r²SCAN+rVV10 predicts that amorphous Ta50Ti37Bi13 oxide (remark: a learned potential made the glass) has a ρ of 6.613 g/cc, a modulus of elasticity of 84.7 GPa, a ⟨CN_cation⟩ of 5.54, a mean bond distance of 1.992 Å and an E_form of -2.94 eV per atom.

r²SCAN+rVV10 predicts that amorphous 71.4SiO2·9.9Al2O3·12.1TiO2·6.6ZrO2 (remark: a learned potential made the glass) has a ρ of 2.644 g/cc, a modulus of elasticity of 67.4 GPa, a ⟨CN_cation⟩ of 4.19, a mean bond distance of 1.710 Å and an E_form of -3.06 eV per atom.

r²SCAN+rVV10 predicts that a-As50Sb12P8Te30 (remark: a learned potential made the glass) has a ρ of 5.292 g/cc, a modulus of elasticity of 25.1 GPa, an average number of nearest neighbors per atom of 2.78, a mean bond distance of 2.612 Å and an E_form of 0.113 eV per atom.

r²SCAN+rVV10 predicts that amorphous La50Zr26Ba24 oxide (remark: a learned potential made the glass) has a ρ of 5.747 g/cc, a modulus of elasticity of 66.9 GPa, a ⟨CN_cation⟩ of 6.18, a mean bond distance of 2.439 Å and an E_form of -3.54 eV per atom.

r²SCAN+rVV10 gives amorphous 52.6ZnO·23.7GeO2·20.6WO3·3.1Ga2O3 (remark: a learned potential made the glass) a ρ of 5.543 g/cc, a modulus of elasticity of 66.7 GPa, a ⟨CN_cation⟩ of 4.49, a mean bond distance of 1.898 Å and an E_form of -1.85 eV per atom.

r²SCAN+rVV10 predicts that amorphous 45.4ZnO·30.9SiO2·20.6WO3·3.1In2O3 (remark: a learned potential made the glass) has a ρ of 4.888 g/cc, a modulus of elasticity of 60.7 GPa, a ⟨CN_cation⟩ of 4.44, a mean bond distance of 1.868 Å and an E_form of -2.24 eV per atom.

r²SCAN+rVV10 gives a-Ge24Sb36S40 (remark: a learned potential made the glass) a ρ of 4.462 g/cc, a modulus of elasticity of 27.5 GPa, an average number of nearest neighbors per atom of 2.87, a mean bond distance of 2.533 Å and an E_form of -0.0902 eV per atom.

r²SCAN+rVV10 gives amorphous Ta82Zr12Ti6 oxide (remark: a learned potential made the glass) a ρ of 6.958 g/cc, a modulus of elasticity of 92.3 GPa, a ⟨CN_cation⟩ of 5.68, a mean bond distance of 1.973 Å and an E_form of -3.10 eV per atom.

r²SCAN+rVV10 predicts that a-Ge9Te82Se9 (remark: a learned potential made the glass) has a ρ of 5.465 g/cc, a modulus of elasticity of 18.0 GPa, an average number of nearest neighbors per atom of 2.34, a mean bond distance of 2.736 Å and an E_form of 0.0769 eV per atom.

r²SCAN+rVV10 gives amorphous Zr50Ti36Bi14 oxide (remark: a learned potential made the glass) a ρ of 5.548 g/cc, a modulus of elasticity of 118 GPa, a ⟨CN_cation⟩ of 6.18, a mean bond distance of 2.107 Å and an E_form of -3.26 eV per atom.

a learned potential predicts that amorphous As27Si20Ge7S46 has a ρ of 2.593 g/cc, an atomic number density ρ0 of 34.19 atoms/nm³ and an average number of nearest neighbors per atom of 2.799.

r2SCAN meta-GGA predicts that a-Zr60N40 (remark: a learned potential made the glass) has a ρ of 6.402 g/cc, an average number of nearest neighbors per atom of 9.79, a mean bond distance of 2.781 Å and an E_form of -1.27 eV per atom.